bare, unpassivated (-111) surface of the monoclinic polymorph of ZrO2, C atom (bonded to 3 H and Al, and to Zr of the surface) of intact adsorbed AlMe2Cl, surface coverage 0.75 nm⁻² by r2SCAN+rVV10 -> d_min(C–H) 1.09 Å, longest C–H bond length 1.10 Å, interatomic distance between bonded C and Al atoms 2.01 Å, C(adsorbate)-Zr(surface) bond distance 2.85 Å, height along the surface normal, measured from the adsorbate-free slab's topmost heavy atom 1.9 Å
clean C54-TiSi2(001), Mo atom (bonded to O and 4 Cl, and to 2 Si and Ti of the surface) of intact adsorbed MoOCl4, surface coverage 0.64 nm⁻² by r2SCAN+rVV10 (remark: the thin slab distorts; the surface is metastable, as it has a lower form; partly dissociated, with a bond stretched by over 18%; at best metastable, as a reacted form is lower) -> interatomic distance between bonded Mo and O atoms 1.97 Å, d_min(Mo–Cl) 2.36 Å, longest Mo–Cl bond length 2.67 Å, shortest Mo–Si bond length to the surface 2.50 Å, largest Mo(adsorbate)–Si(surface) bond distance 2.51 Å, Mo(adsorbate)-Ti(surface) bond distance 3.15 Å
GaN:Mg,Si (16.7 and 16.7 cat%, respectively), layered hexagonal structure with the layers fixed flat, εxx = εyy = +2% referred to the wurtzite phase's (0001) plane, one SQS realization, Ga32Mg8Si8N48 by r2SCAN+rVV10 -> effective number of nearest neighbors of Ga 3.4, average length of bonds to Ga 1.896 Å, effective number of nearest neighbors of Mg 4.0, average length of bonds to Mg 2.028 Å, effective number of nearest neighbors of Si 3.6, average length of bonds to Si 1.759 Å
α-cristobalite SiO2(101) with 4.9 Cl per nm², etch step (*O)2SiCl2 + HCl(g) + H2O(g) → (*O)SiCl3 + *OH + H2O(g) (HCl breaking the Si-O back bond, with H2O as the proton's relay; once the site has reacted with 1 HCl), 1.63 nm² cell by r2SCAN+rVV10 (remark: not checked against measurements; a better way to the gas may need less) -> desorption energy of the gas-phase product 0.60 eV